Within r²SCAN+rVV10, La6GeS5 (C2/m) is found to have an elastic modulus c46 of 27.4 GPa. Within r2SCAN, Ti2MoAu (P4/mmm, #123) is found to have an unscreened Drude plasma frequency ħω_p of 4.41 eV, a smallest principal Drude plasma energy ħω_p of 4.16 eV, a lowest plasmon energy ħω_pl of 12.76 eV, a solar absorptance αs (opaque) of 41 %, a luminous transmittance of a 10 nm thick film of 14 % and a hyperbolic bandwidth of 0.00 eV. C16H18ClNO (P-1) was studied in r²SCAN+rVV10, where its n-type DOS effective mass equals 10 mₑ, its effective DOS Nc (T = 300 K) equals 8.4e+20 cm^-3, its energy separation between the two lowest conduction bands equals 0.19 eV, its mh equals 16 mₑ, its density of states effective mass of holes equals 12 mₑ and its effective valence band density of states (300 K) equals 1e+21 cm^-3. La3CS2 (C2/c) was studied in r2SCAN, where its absorptive part of the interband relative permittivity at 0.5 eV equals 7.6, its absorptive part of the interband relative permittivity at 0.75 eV equals 1.8, its absorptive part of the interband relative permittivity at 1 eV equals 1.3, its absorptive part of the interband relative permittivity at 1.25 eV equals 2.3, its absorptive part of the interband relative permittivity at 1.5 eV equals 3.4 and its absorptive part of the interband relative permittivity at 2 eV equals 4.7.